* Zr2CrSi6 (zirconium chromium silicide) (C222, #21), (100) plane strained biaxially by -1.2%: DFT (PBE) volume 14.9 Å³ per atom